* GaN(0001) with three Cl for every four top Ga atoms, ligand transfer Cl* + HCOOH → HCOO* + HCl, which hands HCOO to a top Ga atom (originally bonded to 3 N and 2 Cl), cell area 1.05 nm²: RPBE//r2SCAN+rVV10 (remark: r2SCAN+rVV10 missed its lab check on barriers; a higher saddle may lie on the way; includes a rearrangement after desorption; the polar slab has an unscreened field) overall activation barrier including product desorption (maximum energy increase from any state to a subsequent one) 1.65 eV
* monoclinic HfO₂, Cu–Zr complex (Cuᵢ–Zr_Hf), charge 0, spin 1/2, about C1 symmetry, nucleus: O with 1 Cu at 1.95 Å and 3 Hf at 2.11 to 2.17 Å, 4.03 Å from the atom with the most spin: hybrid DFT (HSE06) (remark: this charge is never the stable one) p contribution to the site's PAW-sphere spin magnetisation 0.042 electrons
* Si vacancy near the HfO₂/Si(001) interface, 4.6 Å into the Si from interface 2, the lower (001) face of Si against HfO2, at a site bonded to 4 Si, Fermi level at the VBM of Si, against Si: hybrid DFT (HSE06) (remark: one site in one model; a nearby site is lower; a lower state of another sort isn't counted; the defect moves or rebonds away from this site; not converged with the cell's size; not checked against measurements) E_f (q = -1) 4.35 eV
* adsorbate-free β-phase Mo₂N(001), ordered monolayer of the thiol C4H10S (R-SH → RS* + ½ H2, R = butyl), molecules packed at 5.54 per nm², 1 to a cell: rev-vdW-DF2 (remark: this kind of calculation missed its lab check; r2SCAN+rVV10's magnetism here may be an artefact; such changes were mostly too negative) WF shift vs. uncoated substrate -1.40 eV
* amorphous gallium-zinc oxide (1:2 Ga:Zn), Zn atom (bonded to 4 O at 1.91 to 2.08 Å), pristine, quenched model 5: HSE06 on r2SCAN geometries (remark: such values missed their lab check; a learned potential made the glass) ⁶⁷Zn quadrupole coupling C_Q (eQV_zz/h) 22.1 MHz
* reaction Ti(N(CH3)2)3Cp(g) + 11 AlH(CH3)2(g) → TiAl(s) + 10 Al(CH3)3(g) + 3 HCN(g) + 7/2 H2(g): ωB97M-V with measured sublimation enthalpies and rev-vdW-DF2's formation energy of the solid (remark: this method missed its lab check) ΔH(298 K) of reaction -2.05 eV
* RuTi (space group Pm-3m), substitutional Re impurity at the Ru site (Re_Ru): RPBE on r2SCAN geometries (remark: not checked against measurements) heat of solution of rhenium (references: bulk Re and bulk Ru) 0.48 eV
* gas-phase dissociation AlMe2(StBu) → AlMe(StBu) + CH3: CCSD(T)//ωB97X-D3(BJ) (remark: not checked against measurements) bond dissociation energy (BDE) at 0 K 3.49 eV
* wurtzite AlN (space group P63mc), Ca on Al's site next to Y on Al's site, charge +1, spin 1, about Cs symmetry, nucleus: N with 3 Al at 1.90 to 1.95 Å and 1 Ca at 2.21 Å, with the most spin, mean of 2 alike: r2SCAN on HSE06 geometries (remark: in a test radical the isotropic part was over 25% off the all-electron value) isotropic part of the nitrogen-14 hyperfine tensor 21.5 MHz, nitrogen-14 anisotropic hyperfine parameter (A∥ − a)/2 16.8 MHz
* amorphous In-Ga-Zn-O (In:Ga:Zn = 3:1:1), In atom (bonded to 6 O; 3.65 Å from the defect) at an O vacancy holding two H (charge 0; as two H on metals; the missing O was bonded to 2 In and 1 Ga; nearest metals In at 1.8 Å, Ga at 2.0 Å, In at 2.9 Å, Zn at 3.1 Å and In at 3.3 Å): LAK on r2SCAN geometries (remark: such values missed their lab check, which had only other elements; a learned potential made the glass; includes a lasting rearrangement of the glass) ¹¹⁵In C_Q 147 MHz
* Ti₂AlN (space group P6₃/mmc), substitutional Re impurity at the Al site (Re_Al): RPBE on r2SCAN geometries (remark: not checked against measurements) heat of solution of rhenium (references: bulk Re and bulk Al) 1.14 eV
* amorphous indium-gallium oxide (1:2 In:Ga), Ga atom (bonded to 4 O; 3.50 Å from the defect) at an O vacancy holding one H (charge +1; as H on metal; the missing O was bonded to 2 In and 1 Ga; nearest metals Ga at 1.9 Å, In at 2.7 Å, Ga at 3.0 Å, Ga at 3.2 Å and In at 3.2 Å): DFT (r2SCAN) (remark: such values missed their lab check; a learned potential made the glass) ⁷¹Ga quadrupole coupling C_Q (eQV_zz/h) 15.5 MHz, asymmetry parameter of the nuclear quadrupole interaction 0.52